r²SCAN predicts that a (100) slab of BiCuSeO (P4/nmm, #129) (9.7 Å film) has an average nearest-neighbor distance of 2.297 Å, a distance between the top and bottom atomic planes of the slab of 8.112 Å and a minimum distance between any two atoms of 2.143 Å.
GGA-PBEsol predicts that a (10-11) slab of rh-In₂O₃ (9.1 Å film) has an average nearest-neighbor distance of 2.066 Å, a distance between the top and bottom atomic planes of the slab of 8.719 Å and a minimum distance between any two atoms of 1.987 Å.
rVV10 predicts that a 2D slab of CdI2-type FeBr₂ (P-3m1, #164) (4 layers) has an average nearest-neighbor distance of 2.639 Å, a vertical height h between the lowest and highest atoms of 21.60 Å and a mean interlayer d-spacing of 6.189 Å.
GGA-PBE predicts that a (11-20) slab of Hg₃Zn₂Se₂Te₃ (R3m, #160) (4.5 Å film) has an average nearest-neighbor distance of 2.595 Å, a distance between the top and bottom atomic planes of the slab of 3.051 Å and a minimum distance between any two atoms of 2.409 Å.
GGA-PBEsol predicts that the (11-20) surface of GaAlO3 (R3m) (9.2 Å film) has an average nearest-neighbor distance of 1.844 Å, a distance between the top and bottom atomic planes of the slab of 8.993 Å and a minimum distance between any two atoms of 1.705 Å.
GGA-PBE gives the (100) surface of NaAlGe (P4/nmm) (4.2 Å film) an average nearest-neighbor distance of 2.669 Å, a distance between the top and bottom atomic planes of the slab of 2.248 Å and a minimum distance between any two atoms of 2.523 Å.
GGA-PBEsol gives the (010) surface of HfTiSi2 (Pmc21) (5.1 Å film) an average nearest-neighbor distance of 2.499 Å, a distance between the top and bottom atomic planes of the slab of 4.263 Å and a minimum distance between any two atoms of 2.380 Å.
GGA-PBEsol predicts that a (10-11) slab of GeSb₂Te₄ (R-3m, #166) (11.0 Å film) has an average nearest-neighbor distance of 2.847 Å and a minimum distance between any two atoms of 2.724 Å.
GGA-PBE gives the (110) surface of NbRu2Al (P4/mmm) (6.6 Å film) an average nearest-neighbor distance of 2.611 Å, a distance between the top and bottom atomic planes of the slab of 4.583 Å and a minimum distance between any two atoms of 2.531 Å.
GGA-PBE predicts that a (100) slab of Hf₃Ge₂ (P4/mbm, #127) (10.8 Å film) has an average nearest-neighbor distance of 2.721 Å, a distance between the top and bottom atomic planes of the slab of 9.307 Å and a minimum distance between any two atoms of 2.636 Å.
r2SCAN+D3(BJ) predicts that a 2D slab of AlCl₃ (C2/m, #12) (1 layer) has an average nearest-neighbor distance of 2.324 Å, a vertical height h between the lowest and highest atoms of 2.653 Å and a cell parameter a of 5.934 Å.
GGA-PBEsol gives a (001) thin film of AlN (about 10 Å thick, with Sc for the outermost Al) an average nearest-neighbor distance of 2.023 Å, a vertical height h between the lowest and highest atoms of 8.405 Å and a distance from a substituted site to the nearest host atom in the film of 2.028 Å.
rev-vdW-DF2 predicts that a 2D slab of BP (P6₃/mmc, #194) (2 layers) has an average nearest-neighbor distance of 1.854 Å, a vertical height h between the lowest and highest atoms of 3.590 Å and a mean interlayer d-spacing of 3.587 Å.
GGA-PBE predicts that a (010) slab of α-Ga (11.6 Å film) has an average nearest-neighbor distance of 2.648 Å, a distance between the top and bottom atomic planes of the slab of 9.653 Å and a minimum distance between any two atoms of 2.598 Å.
r²SCAN predicts that a (110) slab of tetragonal BaO₂ (I4/mmm, #139) (8.0 Å film) has an average nearest-neighbor distance of 1.890 Å, a distance between the top and bottom atomic planes of the slab of 5.302 Å and a minimum distance between any two atoms of 1.491 Å.
GGA-PBE gives a (11-20) slab of GeSnC₂ (R3m, #160) (5.1 Å film) an average nearest-neighbor distance of 1.747 Å, a distance between the top and bottom atomic planes of the slab of 4.345 Å and a minimum distance between any two atoms of 1.318 Å.